DFT results

[PBEsol] AlGaSc2O6 in P-6m2, -2.4% uniaxial strain parallel to [11-20]: average volume per atom = 10.6 A^3/atom